* B at the Σ5 (310)[001] symmetric tilt grain boundary in fcc Rh, one solute atom per 0.91 nm²: RPBE (remark: the same calculation in r2SCAN missed its lab check) ΔE_seg for the lowest-energy segregation site, bulk Rh interstitial reference (negative = attractive) -0.92 eV
* B at the Rh(111)/β-Si3N4(0001) coincidence interface, lowest-energy interstitial position, area per solute 1.56 nm², commensurate at 25:3 surface cells, twist angle of 30°, in-plane strains of 2% and 2% in Si3N4: r2SCAN (remark: not checked against measurements; an idealized interface, with no sites tried inside the Si3N4) energy change on moving the solute from an interstitial site in bulk Rh to the segregation site -0.88 eV
* C at the coincidence interface of Rh(111) with Ta-terminated WC-type TaN(0001), one solute atom per 1.00 nm², matched at 16:13 surface cells, rotated by 13.9°, TaN strained by 1.5% and 1.5%: RPBE (remark: not checked against measurements; an idealized interface, with no sites tried inside the TaN) ΔE_seg for the lowest-energy segregation site, bulk Rh interstitial reference (negative = attractive) -0.67 eV
* oxygen at the coincidence-lattice interface of rhodium (111) with the nitrogen-terminated (111) face of TiN, 1 solute per 1.00 nm², 16:13 surface unit cell match, twist angle 13.9°, TiN strain -0.4% and -0.4%: r2SCAN (remark: not checked against measurements; an idealized interface, with no sites tried inside the TiN) ΔE_seg for the lowest-energy segregation site, bulk Rh interstitial reference (negative = attractive) -1.21 eV